DFT (LDA) run on GaN (wurtzite), Cr content 16.7% of cation sites, stress-free, one quasi-random Ga40Cr8N48 cell (remark: not checked against measurements) finished: unit-cell parameter a = 3.157 Å, c-axis lattice constant = 5.129 Å
DFT-PBEsol run on wurtzite Al₀.₆₇Sc₀.₃₃N co-doped with Ca (8.33% of cation sites) and Ti (8.33% of cation sites), stress-free, one quasi-random Al24Sc16Ti4Ca4N48 cell (remark: not checked against measurements) finished: unit-cell parameter a = 3.367 Å, c-axis lattice constant = 4.913 Å
r2SCAN+rVV10 run on perovskite BaTiO3 with 1 Mg for Ti and 2 Nb for Ti in 8 formula units, lowest arrangement found, stress-free, space group Cm, pseudocubic axes a ≤ b ≤ c (remark: not checked against measurements) finished: cell parameter a = 4.027 Å, unit-cell edge length b = 4.040 Å, c lattice parameter = 4.040 Å, cell volume per formula unit = 65.72 Å^3, average inter-octahedral bond angle at the shared anions = 174.1 °, maximum deviation from 90° of the angles between lattice vectors = 0.1 °
r2SCAN+rVV10 run on magnesium and silicon co-doped AlN, hexagonal BN-like polymorph with planarity enforced, 8.33% and 8.33% of cation sites respectively, clamped to the wurtzite phase's (0001) plane at +2% biaxial strain, one quasi-random Al40Mg4Si4N48 cell (remark: not checked against measurements) finished: unit-cell parameter a = 3.171 Å, c-axis lattice constant = 4.297 Å
hybrid DFT (HSE06) run on Pca2₁ Hf₀.₇₅Zr₀.₂₅O₂ with 12.5% Sc on cation sites, compensated by vacancies on 3.12% of O sites, stress-free, one quasi-random Hf21Zr7Sc4O62 cell (remark: not checked against measurements) finished: unit-cell parameter a = 5.222 Å, cell parameter b = 5.043 Å, c-axis lattice constant = 5.085 Å
r2SCAN+rVV10 run on ZB ZnS containing 16.7% magnesium (cation basis), stress-free, one quasi-random Zn40Mg8S48 cell (remark: not checked against measurements) finished: unit-cell parameter a = 5.415 Å
DFT-PBEsol run on layered hexagonal (held flat) ZnS with Cd on 50% of the cation sites, stress-free, one quasi-random Zn24Cd24S48 cell (remark: not checked against measurements) finished: unit-cell parameter a = 4.156 Å, c-axis lattice constant = 5.696 Å
r2SCAN+rVV10 run on TiO₂ in the rutile structure with Ti partially replaced by Nd and Ta (1 and 1, respectively, in 16 formula units), lowest arrangement found, stress-free, space group Cm, the ideal rutile cell's axes a ≤ b (remark: not checked against measurements; the rutile cell is partly reconstructed; the rutile cell can't hold a distortion that may lower it) finished: cell parameter a = 4.627 Å, unit-cell edge length b = 4.627 Å, c lattice parameter = 3.014 Å, cell volume per formula unit = 32.26 Å^3, maximum deviation from 90° of the angles between lattice vectors = 0.5 °
DFT-PBEsol run on layered hexagonal (held flat) Al0.75Sc0.25N with Si on 6.25% of the cation sites and compensating vacancies on 2.08% of the cation sites, clamped to the wurtzite phase's (0001) plane at -3% biaxial strain, one quasi-random Al32Sc12Si3N48 cell (remark: not checked against measurements) finished: unit-cell parameter a = 3.122 Å, c-axis lattice constant = 4.668 Å
DFT-PBEsol run on B3-type GaN with cation-site occupancies of 25% Zn and 25% Sn, stress-free, one quasi-random Ga24Zn12Sn12N48 cell (remark: not checked against measurements) finished: unit-cell parameter a = 4.628 Å
DFT (LDA) run on rock salt Al0.75Sc0.25N with Mg on 2.08% of the cation sites and Zr on 2.08% of the cation sites, stress-free, one quasi-random Al34Sc12ZrMgN48 cell (remark: not checked against measurements) finished: unit-cell parameter a = 4.157 Å
DFT-PBEsol run on rutile TiO2 with 1 B for Ti and 1 Ta for Ti in 16 formula units, lowest arrangement found, stress-free, space group P1, the ideal rutile cell's axes a ≤ b (remark: not checked against measurements; the rutile cell can't hold a distortion that may lower it) finished: cell parameter a = 4.597 Å, unit-cell edge length b = 4.638 Å, c lattice parameter = 2.935 Å, cell volume per formula unit = 31.29 Å^3, maximum deviation from 90° of the angles between lattice vectors = 0.3 °
DFT (LDA) run on cobalt-doped ZnO, rocksalt phase, doping level 8.33% of cation sites, stress-free, one quasi-random Zn44Co4O48 cell (remark: not checked against measurements) finished: unit-cell parameter a = 4.206 Å
DFT-PBEsol run on cerium-doped zinc blende Zn₀.₆₇Mg₀.₃₃O, 4.17% of cation sites, with vacancy compensation on 4.17% of cation sites, stress-free, one quasi-random Zn28Mg16Ce2O48 cell (remark: not checked against measurements) finished: unit-cell parameter a = 4.570 Å
r2SCAN+rVV10 run on layered hexagonal (held flat) Zn0.67Mg0.33O with Li on 4.17% of the cation sites and compensating vacancies on 2.08% of the O sites, stress-free, one quasi-random Zn30Mg16Li2O47 cell (remark: not checked against measurements) finished: unit-cell parameter a = 3.447 Å, c-axis lattice constant = 4.309 Å
r2SCAN+rVV10 run on Ruddlesden–Popper (RP) compound Sr₄Hf₃O₁₀, (001) film at -2% biaxial strain, space group P21/c, the ideal Ruddlesden-Popper cell's axes a ≤ b (remark: not checked against measurements; the Ruddlesden-Popper cell can't hold tilts that may lower it) finished: cell parameter a = 3.998 Å, unit-cell edge length b = 3.998 Å, c lattice parameter = 29.681 Å, cell volume per formula unit = 237.19 Å^3, average inter-octahedral bond angle at the shared anions = 158.9 °, maximum deviation from 90° of the angles between lattice vectors = 0.2 °
DFT (LDA) run on SrTiO₃–CaTiO₃ perovskite superlattice with (001) orientation, 1 and 3 cation planes in turn, stress-free, space group Pmc21, pseudocubic axes a ≤ b (remark: not checked against measurements) finished: cell parameter a = 3.795 Å, unit-cell edge length b = 3.795 Å, c lattice parameter = 3.783 Å, cell volume per formula unit = 54.49 Å^3, average inter-octahedral bond angle at the shared anions = 156.3 °, maximum deviation from 90° of the angles between lattice vectors = 0.7 °
DFT (LDA) run on rutile TiO2 with 1 Mg for Ti and 1 O vacancy in 8 formula units, lowest arrangement found, (101) film clamped to the lattice of IrO2, space group P1, the ideal rutile cell's axes (remark: not checked against measurements; for one orientation of the dopants; the film keeps a shear from its dopants' order) finished: cell parameter a = 4.603 Å, unit-cell edge length b = 4.440 Å, c lattice parameter = 2.964 Å
r2SCAN+rVV10 run on perovskite polymorph of NaTaO₃, (111) film at -2% biaxial strain, space group P21/c, pseudocubic axes a ≤ b ≤ c (remark: not checked against measurements) finished: cell parameter a = 3.826 Å, unit-cell edge length b = 3.842 Å, c lattice parameter = 3.842 Å, cell volume per formula unit = 56.43 Å^3, average inter-octahedral bond angle at the shared anions = 153.0 °, maximum deviation from 90° of the angles between lattice vectors = 1.5 °
DFT (LDA) run on calcium and tin co-doped AlN, hexagonal BN-like polymorph with planarity enforced, 8.33% and 8.33% of cation sites respectively, stress-free, one quasi-random Al40Ca4Sn4N48 cell (remark: not checked against measurements) finished: unit-cell parameter a = 3.362 Å, c-axis lattice constant = 4.252 Å
DFT-PBEsol run on perovskite CaTiO3 with 4 Nd for Ca and 4 Al for Ti in 8 formula units, one quasi-random cell, stress-free, space group P1, pseudocubic axes a ≤ b ≤ c (remark: not checked against measurements) finished: cell parameter a = 3.773 Å, unit-cell edge length b = 3.786 Å, c lattice parameter = 3.791 Å, cell volume per formula unit = 54.17 Å^3
r2SCAN+rVV10 run on perovskite SrTiO3 with 1 Na for Sr and 1 Ta for Ti in 8 formula units, one quasi-random cell, stress-free, space group Cm, pseudocubic axes a ≤ b ≤ c (remark: not checked against measurements) finished: cell parameter a = 3.897 Å, unit-cell edge length b = 3.907 Å, c lattice parameter = 3.907 Å, cell volume per formula unit = 59.48 Å^3, average inter-octahedral bond angle at the shared anions = 170.0 °, maximum deviation from 90° of the angles between lattice vectors = 0.1 °
DFT (r2SCAN) run on rock salt Al0.67Sc0.33N with Ca on 4.17% of the cation sites and Hf on 4.17% of the cation sites, stress-free, one quasi-random Al28Sc16Hf2Ca2N48 cell (remark: not checked against measurements) finished: unit-cell parameter a = 4.281 Å
DFT (r2SCAN) run on layered hexagonal (held flat) AlN with Zn on 8.33% of the cation sites and Sn on 8.33% of the cation sites, stress-free, one quasi-random Al40Zn4Sn4N48 cell (remark: not checked against measurements) finished: unit-cell parameter a = 3.328 Å, c-axis lattice constant = 4.296 Å